First-principles data

crystal, symmetry, method, result
monoclinic K4Hf2(O2)F10, C2/m, r2SCAN0, calculated min. direct gap 7.67 eV; mass per unit volume 4.65 g/cm^3; E_hull (compound itself excluded from the hull) 57 meV/atom
orthorhombic potassium copper sulfide KCuS, Pnma, HSE06, calculated min. direct gap 2.97 eV